Computed values

HSE06 gives Bi1 Te4 Tl3 in I4/mmm a mean atomic volume of 33.5 Å^3/atom.